Simulation summary

Compound	Symmetry	Method	Result
Mg6Pt2Sn	Immm	r²SCAN	formation energy -0.51 eV per atom
Co2RhGa3	P4/mmm	r²SCAN	permittivity at 633 nm (ε1) 1.5; permittivity at 633 nm (ε2) 19
Nb7Ru	I4/mmm	r²SCAN	absorption of a small sphere in water (400 to 700 nm) 11 μm²/μm³; absorption of a small sphere in water (700 to 1350 nm) 3.4 μm²/μm³
Ba2Cu3O4F2	I4/mmm	r²SCAN	electron effective mass 1.10 electron masses
CaTiIr2Ge	I-4m2	r²SCAN	plasma frequency 3.53 eV; rms Fermi velocity 3.64 ×10⁵ m/s; resistivity times mean free path 15.3 ×10⁻¹⁶ Ω m²; lowest plasma frequency 3.50 eV; highest plasma frequency 3.57 eV; resistivity times mean free path along best axis 15.2 ×10⁻¹⁶ Ω m²
Rb3Tb2HoTe6	C2/m	r2SCAN+rVV10 shifted to the HSE06 gap	refractive index at 589 nm (perpendicular to the ab plane) 2.57; refractive index at 589 nm (along b) 2.84; refractive index at 589 nm (along a) 2.84
ordered ZrI2.5Cl0.5	Amm2	HSE06	calculated least direct gap 0.98 eV; calculated band gap with spin-orbit coupling 0.71 eV; calculated least direct gap with spin-orbit coupling 0.97 eV
PbPo	Fm-3m	r2SCAN+rVV10	mean Bader basin volume (Pb) 29.4 Å³; mean Bader basin volume (Po) 43.0 Å³
Cs3AuGe4	Pmmn	r²SCAN	mean Bader charge (Cs) 0.74 e; mean Bader charge (Au) -0.72 e; mean Bader charge (Ge) -0.38 e
ScNi12	I4/mmm	r²SCAN	mean Bader basin volume (Sc) 10.4 Å³; mean Bader basin volume (Ni) 11.6 Å³
TiNb14Mo	Cmmm	r²SCAN	nearest neighbours (Nb–Mo) 2.78 Å; nearest neighbours (Nb–Nb) 2.83 Å; nearest neighbours (Ti–Nb) 2.83 Å
FeV2O6	P1	HSE06	sizes of the largest moments within atomic spheres (Fe) 3.42 μB